Within r²SCAN+U+rVV10, Tl2Cu3SnO6 [P-3m1] is found to have a ΔHf of -1.06 eV per atom.
Within HSEsol, BeAlGeN3 [P2_1] is found to have a ΔHf of -1.04 eV per atom.